## Al3B2Sb5 (Imm2, #44)
PET-OMat-S (machine-learned potential) results
lattice thermal conductivity (κxx + κyy + κzz)/3 at 300 K: 19.61 W/mK
directionally averaged lattice thermal conductivity at 300 K without isotope scattering: 20.21 W/mK

## Al2PtPd (P4/mmm)
r²SCAN+rVV10 results
formation energy per atom: -0.95 eV per atom

## CdHgSTe (Cm, #8), [010], [001] shear strain component = +3.6%
r²SCAN-L results
remark: doubtful: the gap is so narrow that the bands may be crossed or inverted
calculated band gap: 0.12 eV

## CsRbAuBr (F-43m, #216)
hybrid DFT (HSE06) results
volumetric mass density: 5.174 g cm⁻³
mean nearest-neighbor separation: 3.723 angstrom
cell length a: 8.599 angstrom
average Br-site bond length (8 nearest neighbors): 3.723 angstrom

## Zr3Ir2CuAl3 (P-62m)
hybrid DFT (HSE06) results
near-Fermi-level density of states (DOS, window half-width ≈ 0.2 eV): 0.238 states/eV per atom

## MgZn2O3 (I-4m2, #119), (110) plane strained biaxially by -1.5%
DFT (r2SCAN) results
cell volume per atom: 11.7 Å3/atom

## RuLiZn2 (Fm-3m, #225)
DFT-LDA results
cell volume per atom: 12.4 Å3/atom

## BaGaSi (P4/nmm, #129)
PBEsol+D3(BJ) results
near-Fermi-level density of states (DOS, window half-width ≈ 0.4 eV): 0.494 states/eV per atom

## CIN (R3m, #160), under 2 GPa pressure
DFT-LDA results
calculated band gap: 3.39 eV

## LaLuCu2O2Se2 (P4mm), -2% biaxial strain in the (100) plane
r²SCAN+D4 results
static k value: 18.4

## SnPb3CGe3 (P3m1, #156)
PET-OMAD-S (machine-learned potential) results
formation energy per atom: 0.63 eV per atom

## Au2NiIn (I4/mmm)
DFT (PBEsol) results
cell volume per atom: 16.1 Å3/atom

## In3Ga2AlSb6 (P3m1, #156)
PET-MAD-S 1.6 (machine-learned potential) results
formation energy per atom: -0.21 eV per atom

## B4PAs2Sb (Pmm2, #25)
GLLB-SC results
electron effective mass: 0.32 m_e

## InAlPSb (P2221)
GAM results
lowest ω_opt(Γ) (< 0 if imaginary): 58.96 cm⁻¹

## Pb2S3 (R-3m)
rev-vdW-DF2 results
cell volume per atom: 25.1 Å3/atom

## InGa2Al (P4/mmm)
DFT (PBEsol) results
formation energy per atom: 0.09 eV per atom

## NaRbTa2S4 (P-3m1, #164)
DFT (PBEsol) results
bulk modulus B: 83 GPa

## Hg4ZnSe2Te3 (R3m, #160), (11-20) biaxial strain, ε∥ = -3%, ε⊥ = 0
rev-vdW-DF2 results
E(ε) − E(0): 17.29 meV atom⁻¹
avg. in-plane stress (+ = tension): -3.068 GPa

## SrCaPI (R3m)
WC results
calculated direct band gap: 1.747 eV

## CsYHgF6 (P312, #149), +1% axial strain in the [0001] direction
PET-MAD-S 1.6 (machine-learned potential) results
cell volume per atom: 22.6 Å3/atom

## Ti2Cr (Cmcm), -2.4% uniaxial strain along [010]
DFT (r2SCAN) results
cell length a: 3.092 angstrom
b-axis lattice constant: 12.52 angstrom
c-axis lattice parameter: 4.631 angstrom
volumetric mass density: 5.476 g cm⁻³
mean nearest-neighbor separation: 2.431 angstrom
minimum distance from Ti to its nearest neighbors: 2.424 angstrom

## V2Fe (Cmcm, #63)
DFT (r2SCAN) results
cell volume per atom: 12.0 Å3/atom

## MnPt5 (Cmmm, #65), (010) plane strained biaxially by -1%
DFT (PBEsol) results
lowest ω_opt(Γ) (< 0 if imaginary): 97.27 cm⁻¹